Calculated properties

| Compound | Space group | Case | Functional | Result |
|---|---|---|---|---|
| Ga2GeSi2Te3 | R3m | - | optB86b-vdW | volume per atom 27.8 Å^3/atom |
| cubic PrCd3 | Fm-3m | (331) facet | r2SCAN meta-GGA | specific surface energy 0.87 J/m^2 |